DFT results

PBEsol on HSE06 geometries predicts that Nb on Hf's site next to Y on Hf's site in monoclinic HfO2 [P21/c] (charge -1, spin 1/2, about C1 symmetry, nucleus: Hf with 7 O at 2.04 to 2.24 Å, 3.4 Å from the atom with the most spin) (remark: hardly checked against measurements for such a metal; the isotropic part lacks core polarization) has a ¹⁷⁷Hf isotropic hyperfine parameter a_iso of 21.8 MHz and a ¹⁷⁷Hf anisotropic hyperfine parameter b (A∥ = a + 2b) of 0.44 MHz.

r2SCAN on HSE06 geometries predicts that a defect pair of a N dopant on an O site and a C dopant on an O site (NO–CO) in ordered Hf0.5Zr0.5O2 [Pc] (polar orthorhombic phase, Hf and Zr in alternate (001) planes, charge 0, spin 1/2, on the O site with 2 Hf and 2 Zr at a mean 2.19 Å and the O site with 2 Hf and 2 Zr at a mean 2.19 Å, about C1 symmetry, nucleus: Hf with 6 O at 2.02 to 2.26 Å and 1 N at 2.56 Å, 3.6 Å from the atom with the most spin) (remark: the isotropic part lacks core polarization) has a ¹⁷⁷Hf isotropic hyperfine parameter a_iso of 29.1 MHz and a ¹⁷⁷Hf anisotropic hyperfine parameter b (A∥ = a + 2b) of 2.59 MHz.